Simulation summary

We ran DFT-r2SCAN on TlLa2IO8 (C2/m) and found that its magnetic moment is 0.00 μB per atom. We ran DFT-PBEsol on LiCaMg (Imma, #74) and found that its magnetic moment is 0.00 μB per atom. When NiSiP (P2<sub>1</sub>/c, #14) is calculated with DFT-r2SCAN, the magnetic moment is 0.00 μB per atom. We ran r2SCAN+rVV10 on K<sub>2</sub>CoIO<sub>6</sub> (I4/mmm, #139) and found that its magnetic moment is 0.00 μB per atom. When Ba2PtH6 (Fm-3m) is calculated with DFT-r2SCAN, the magnetic moment is 0.00 μB per atom. We ran DFT (LDA) on β-thorium diarsenide and found that its magnetic moment is 0.00 μB per atom. We ran DFT-r2SCAN on BeSi2O5 (P2/c) and found that its magnetic moment is 0.00 μB per atom. When Zr<sub>2</sub>Te<sub>3</sub>Cl<sub>8</sub> (C2, #5) is calculated with HSE06+D3, the magnetic moment is 0.00 μB per atom. We ran DFT-r2SCAN on vanadium antimonate (I4<sub>1</sub>/a, #88) and found that its magnetic moment is 0.00 μB per atom. When Sn<sub>2</sub>Sb<sub>2</sub>Te<sub>3</sub>Se<sub>2</sub> (P-3m1, #164) is calculated with r2SCAN+rVV10, the magnetic moment is 0.00 μB per atom. We ran DFT-PBEsol on Pb<sub>2</sub>DyTaO<sub>6</sub> (C2, #5) (remark: 4f moments left out) and found that its magnetic moment is 0.00 μB per atom. We ran r2SCAN+rVV10 on BaGe4Si2 (Cmcm) and found that its magnetic moment is 0.00 μB per atom. When Sr(ClO4)2 (P4/nnc) is calculated with r2SCAN+rVV10, the magnetic moment is 0.00 μB per atom. When KCaAlF<sub>6</sub> (P312, #149) is calculated with DFT-r2SCAN, the magnetic moment is 0.00 μB per atom. When CaRhGeH (P-6m2, #187) is calculated with DFT-r2SCAN, the magnetic moment is 0.00 μB per atom. When Na<sub>2</sub>Hg<sub>3</sub>SnBi<sub>4</sub> (Cm, #8) is calculated with DFT-r2SCAN, the magnetic moment is 0.00 μB per atom.